Simulation summary

Compound & System & Functional & Remark & Result \\
\hline
Mg at the coincidence interface of Mo(110) with β-Si3N4(0001) & most stable interstitial site, one solute atom per 1.05 nm², matched at 15:2 surface cells, rotated by 19.5°, Si3N4 strained by 3.6% and 1.5% & r2SCAN meta-GGA & not checked against measurements; an idealized interface, with no sites tried inside the Si3N4 & energy of the segregated solute minus that of the solute on a substitutional site in bulk Mo -1.38 eV \\
grain-boundary In in bcc Mo, S3 (111)[1$\bar{1}$0] symmetric tilt boundary & segregation site: most open Mo, boundary area per solute atom = 0.69 nm² & r2SCAN meta-GGA & this method missed its lab check & energy of the segregated solute minus that of the solute on a substitutional site in bulk Mo -1.17 eV \\
Re-segregated Mo(001)/TiN(001) coincidence interface & Γ = 1/0.79 atoms/nm², 8:9 interface supercell, twisted by 45°, TiN lattice strained -0.7% and -0.7% & RPBE & not checked against measurements; an idealized interface, with no sites tried inside the TiN & energy change on moving the solute from a substitutional site in bulk Mo to the most stable segregation site -0.66 eV \\